Simulation summary

According to HSE06 on r2SCAN+rVV10 geometries, a free-standing (011) film of 7 cation layers cut from non-polar orthorhombic (Pbcn) Hf0.5Zr0.5O2 (indexed on a 4.9 × 5.7 × 5.2 Å cell, Hf and Zr in alternate planes, bare) (remark: not checked against measurements) has a surface energy (mean of both faces) of 1.6 J/m², an energy relative to the bulk monoclinic (P21/c) phase of 625.6 meV per cation, an energy of the crystal that it was cut from relative to the bulk monoclinic (P21/c) phase of 84.1 meV per cation and a magnitude of the difference between its faces' vacuum levels of 0.26 eV. According to PBEsol on r2SCAN+rVV10 geometries, a free-standing (100) film of 8 cation layers cut from tetragonal (P42/nmc) ZrO2 (indexed on a 3.6 × 3.6 × 5.2 Å cell, with 3 × (O replaced by 2 F) on each face per 37 Å² cell) (remark: not checked against measurements; it may have no barrier to the lower form; only metastable) has a surface energy (mean of both faces, relative to the crystal and free HF and H2O at 0 K) of -0.8 J/m², an energy relative to the bulk monoclinic (P21/c) phase and free HF and H2O at 0 K of -141.4 meV per cation and a magnitude of the difference between its faces' vacuum levels of 0.11 eV. According to HSE06 on r2SCAN+rVV10 geometries, an unsupported 6-cation-layer HfO2 (100) slab cleaved from the monoclinic P21/c phase (with 1 × (O replaced by NH) on each face per 27 Å² cell) (remark: not checked against measurements) has a surface energy (mean of both faces, relative to the crystal and free NH3 and H2O at 0 K) of 2.4 J/m², an energy relative to the bulk monoclinic (P21/c) phase and free NH3 and H2O at 0 K of 679.9 meV per cation and an energy change from the bare film (per O replaced by NH, taking up NH3 and giving off H2O, negative if favorable) of 0.986 eV.